First-principles data

AlB2-type NbB$_2$ / BLYP / electronic density of states near the Fermi level (within about 0.4 eV): 0.337 states/eV per atom
hexagonal ZrTi$_2$ [P$\bar{6}$m2], substitutional Ta on the Zr site (TaZr), 1 in 12 / rev-vdW-DF2 / electronic density of states near the Fermi level (within about 0.4 eV): 1.238 states/eV per atom